Compound & System & Functional & Remark & Lower limit of log10 of the uptake-rate ratio Cu(111)/SiO$_{2}$ at 150 °C & Lower limit of log10 of the uptake-rate ratio Cu(111)/SiO$_{2}$ at 250 °C & Lower limit of log10 of the uptake-rate ratio Cu(111)/SiO$_{2}$ at 350 °C & Upper limit of log10 of the uptake rate on Cu(111) over that on SiO$_{2}$ at 150 °C & Upper limit of log10 of the uptake rate on Cu(111) over that on SiO$_{2}$ at 250 °C & Upper limit of log10 of the uptake rate on Cu(111) over that on SiO$_{2}$ at 350 °C \\
\hline
clean Cu(111) vs. amorphous SiO$_{2}$ with 4.1 OH/nm² & initial uptake of methoxo(methyl)bis(methylcyclopentadienyl)hafnium with no inhibitor, 10 Pa precursor partial pressure & transition-state theory on optB88-vdW//r2SCAN+rVV10 (no better than guessing on published processes) & r2SCAN+rVV10 missed its lab check on sticking probabilities; first steps on ideal surfaces, not a film's selectivity; one patch of a glass that a learned potential made; the limits are for a further step that takes 1 s or no time; the reference surface relaxed to a lower form; the slab has a lower form; this approach missed its lab check on selectivity; uptake on Cu(111) may be too high & -10.3 & -9.7 & -9.2 & -2.1 & -3.1 & -3.6 \\